DFT results

| formula | space group | case | functional | remark | result | measured |
|---|---|---|---|---|---|---|
| MoTiSiC3 | P3m1, No. 156 | - | r2SCAN | - | atomic volume 12 Å3/atom | - |
| TaVSi2As2 | P4mm, No. 99 | - | WC | - | N(E) within ~0.2 eV of EF 0.271 states/eV per atom | - |
| AgAuAl2O4 | P-6m2, No. 187 | m/n superlattice, m = 1, n = 1 | PBEsol | - | ε∞ (isotropic average) 7.355; lattice thermal conductivity at 300 K, averaged over x, y and z 35.94 W m-1 K-1; phonon thermal conductivity perpendicular to the c-axis at 300 K 42.09 W m-1 K-1; c-axis κ_lat at 300 K 23.64 W m-1 K-1; average κL at 300 K (isotopically pure) 36.18 W m-1 K-1; direction-averaged n(0) 2.712 | - |
| Mg2Hg2SSe3 | P3m1, No. 156 | - | r2SCAN | - | atomic volume 27 Å3/atom | - |
| Mn2Fe2PdCo | P2/m, No. 10 | - | MACE-MPA-0 (machine-learned potential) | - | incompressibility 90 GPa | - |
| Y2InCu3O6 | C2/m, No. 12 | external pressure of 4 GPa | PBEsol | - | static relative permittivity 10 | - |
| W2GaC | P63/mmc | at 3 GPa | AM05 | - | atomic volume 13 Å3/atom | - |
| Si7C | I-42m, No. 121 | external pressure of 10 GPa | PBEsol | - | lowest Γ-point phonon frequency excluding acoustic modes (imaginary reported as negative) 126.4 cm-1; lattice thermal conductivity at 300 K, averaged over x, y and z 65.09 W m-1 K-1; phonon thermal conductivity perpendicular to the c-axis at 300 K 70.20 W m-1 K-1; c-axis κ_lat at 300 K 54.86 W m-1 K-1; average κL at 300 K (isotopically pure) 67.60 W m-1 K-1 | - |
| SiSSe | Ima2, No. 46 | - | HSE06+D3 | - | a-axis lattice constant 5.681 Å; b 10.47 Å; lattice constant c 5.714 Å; D_calc 2.719 g/cm^3; average nearest-neighbor distance 2.177 Å; min. S–1NN distance 2.132 Å | SiSSe (phase not stated): density = 2.67 g/cm³ (orthorhombic, shock-synthesised, X-ray density) |
| MgCdZn2O4 | Cmmm | - | HSE06 | - | calculated lowest direct band-gap energy E_dir 2.522 eV | - |
| Sr5Al | R32, No. 155 | - | r2SCAN | doubtful: the average over energy may be far from the value at the Fermi level itself, and can even change the other way | N(E) within ~0.2 eV of EF 1.150 states/eV per atom | - |
| SnPb3C2Ge2 | Pmm2, No. 25 | - | PBEsol | - | N(E) within ~0.2 eV of EF 0.281 states/eV per atom | - |
| YCuSe2 | P3m1, No. 156 | - | PBEsol | without LO-TO splitting | ω_max(Γ) 223 cm-1 | - |
| SrMoSe4 | I4_1/a, No. 88 | - | SOGGA11 | doubtful: it includes the strain energy of another functional's geometry | ΔEf -0.5 eV/atom | - |
| MgAu2ZnAl | P3m1, No. 156 | - | PET-MAD-S 1.6 (machine-learned potential) | - | incompressibility 94 GPa | - |
| CsRb3Pt2H4 | Amm2, No. 38 | - | HSE06 | - | atomic volume 25 Å3/atom | - |
| BeCa2O3 | Imm2, No. 44 | - | r2SCAN | - | ε∞ (isotropic average) 3.664; direction-averaged n(0) 1.914 | - |
| SrSi2 | P6_3mc, No. 186 | - | PBEsol | without LO-TO splitting | ω_max(Γ) 411 cm-1 | - |
| Al5P3BiSb | R3m, No. 160 | - | LDA+SOC | - | N(E) within ~0.2 eV of EF 0.084 states/eV per atom | - |
| CuAgHgSnS4 | I-4, No. 82 | - | BEEF-vdW | - | lowest Γ-point phonon frequency excluding acoustic modes (imaginary reported as negative) 32.05 cm-1 | - |
| Hg2SeTe | R3m | +1.5% biaxial strain in the (11-20) plane | PBEsol | - | lowest Γ-point phonon frequency excluding acoustic modes (imaginary reported as negative) 18.88 cm-1 | - |
| CdIn4As4S | R3m | - | r2SCAN | - | ΔEf -0.5 eV/atom | - |
| MoReS3Se | P3m1, No. 156 | - | HSE06+D3(BJ) | - | calculated band-gap energy 0.0 eV | - |
| Li2O | Fm-3m, No. 225 | ε_biax = -3% in the (110) plane | PBEsol | - | D_calc 2.157 g/cm^3; average nearest-neighbor distance 1.929 Å; min. O–1NN distance 1.929 Å; d_max from O to its first coordination shell 1.982 Å; relative change in the (110) interplanar spacing 1.423 % | unstrained Li2O (Fm-3m): density = 2.013 g/cm³ (given as specific gravity) |